Simulation summary

* KCrS in No. 129: r2SCAN density 3.09 g/cm³, energy above competing phases 198 meV/atom, cohesive energy 3.22 eV/atom